CH2C* → CHC* + H* on Al/Cu-terminated η2-CuAl(001) (axes b < c < a); RPBE//rev-vdW-DF2; activation barrier relative to the adsorbed reactant 1.21 eV
the reaction Si(CH3)(OC(CH3)(CHC(CH3)(O)))* → SiOC(CH3)(CHC(CH3)(O))* + CH3* on Pt(111); rev-vdW-DF2 (remark: this method missed its lab check; the barrier may be too low, as DFT didn't follow the whole path); activation barrier relative to the adsorbed reactant 1.34 eV
reaction Rh(CH2CHCHCH2)(Cp)* → Rh(CH2CHCHCH2)* + (Cp)* on Rh(211) precovered with 11.2 H per nm², cell cross-section 1.78 nm^2; optB88-vdW//rev-vdW-DF2 (remark: the same calculation in rev-vdW-DF2 missed its lab check on clean surfaces' barriers); activation barrier relative to the adsorbed reactant 0.29 eV; apparent activation barrier, referenced to the gas-phase reactant -2.38 eV
the reaction CH2CH* → CH2* + CH* on Al-terminated D023-ZrAl3(110); r²SCAN+rVV10//rev-vdW-DF2 (remark: the same calculation in rev-vdW-DF2 missed its lab check); activation barrier relative to the adsorbed reactant 1.21 eV
the reaction SiH3Cl* → SiH3* + Cl* on Si-terminated NbSi2(10-12) precovered with 16.3 F per nm², 1.53 nm² cell; RPBE//rev-vdW-DF2 (remark: the surface itself rearranges; an adsorbed state may be short-lived; it may split as it lands; the layer has a lower arrangement that the search missed; the barrier may be too high, as the path starts above the reactants' lowest state; the saddle has no imaginary mode on a rigid slab; the layer rearranges into a higher form than its reference, and a lower one may exist; may include a further rebuilding of the surface; the reactant is unbound in this method, so this means little); activation barrier relative to the adsorbed reactant 4.54 eV
the reaction IrO(EtCp)* → Ir(EtCp)* + O* on Ir(100); RPBE//rev-vdW-DF2 (remark: an adsorbate's ring lies on the surface, and has nearly left its metal); activation barrier relative to the adsorbed reactant 0.81 eV
the reaction SiBr3N(CH3)2* → N(CH3)2* + SiBr3* on Si-terminated ZrSi2(021) (axes c < a < b); r²SCAN+rVV10//rev-vdW-DF2 (remark: the same calculation in rev-vdW-DF2 missed its lab check; only an estimate, as no saddle converged); activation barrier relative to the adsorbed reactant 1.44 eV; apparent activation barrier, referenced to the gas-phase reactant 0.65 eV
surface reaction Mo(C6H6)(CO)3(ads) → Mo(CO)3(ads) + C6H6(ads) on NH-covered Mo(110) (9.1 NH per nm²), cell cross-section 1.75 nm^2; optB88-vdW//rev-vdW-DF2 (remark: the same calculation in rev-vdW-DF2 missed its lab check on clean surfaces' barriers; the layer rearranges into a lower form than its reference; counts from the reactant's rearranged layer; the top may be too high, as its layer is in a higher form than the reactant's; only an estimate, as no saddle converged); activation barrier relative to the adsorbed reactant 2.07 eV
scission of surface-bound Al(C2H5)F2 into surface-bound AlF2 and C2H5 on the Al/Ru termination of RuAl(110); r²SCAN+rVV10//rev-vdW-DF2 (remark: the same calculation in rev-vdW-DF2 missed its lab check; the slab's lower magnetic state isn't used); activation barrier relative to the adsorbed reactant 0.09 eV; apparent activation barrier, referenced to the gas-phase reactant -2.10 eV
Al(CH3)Cl* dissociation into AlCl* and CH3* on Co(0001); RPBE//rev-vdW-DF2; activation barrier relative to the adsorbed reactant 0.45 eV
reaction N2O* → NO* + N* on Ru(0001) precovered with 1.3 hfac per nm², 1.59 nm² cell, hfac: hexafluoroacetylacetonate; optB88-vdW//rev-vdW-DF2 (remark: the same calculation in rev-vdW-DF2 missed its lab check on clean surfaces' barriers); activation barrier relative to the adsorbed reactant 0.08 eV; E_a,rev (from separately adsorbed products) 2.39 eV; apparent activation barrier, referenced to the gas-phase reactant -1.10 eV
MoOI(a) → MoO(a) + I(a) on the Si-terminated (110) face of Mo5Si3; optB88-vdW//rev-vdW-DF2 (remark: the same calculation in rev-vdW-DF2 missed its lab check); activation barrier relative to the adsorbed reactant 1.52 eV